α-quartz SiO2(10-10) with 7.6 vicinal silanols per 100 Å², etch step (*O)2SiF2 + HCl(g) → (*O)SiClF2 + *OH (HCl breaking the Si-O back bond; once the site has reacted with 1 HF), 1.31 nm² surface cell by RPBE//r2SCAN+rVV10 (remark: r2SCAN+rVV10 missed its lab check on barriers) => activation energy E_a with respect to the adsorbed reactant state 1.72 eV, ΔE_TS vs. isolated reactants 1.59 eV, reverse barrier height 0.96 eV
Ge(100)-(2×1), with one H on each dimer atom, etch step (*Ge)2(*GeH)Ge(OCH3) + HF(g) → (*Ge)2GeF(OCH3) + *GeH2 (HF breaking the Ge-Ge dimer bond), 1.28 nm² cell by rev-vdW-DF2//r2SCAN+rVV10 (remark: r2SCAN+rVV10 missed its lab check on barriers) => activation energy E_a with respect to the adsorbed reactant state 1.37 eV, ΔE_TS vs. isolated reactants 0.80 eV, reverse barrier height 1.28 eV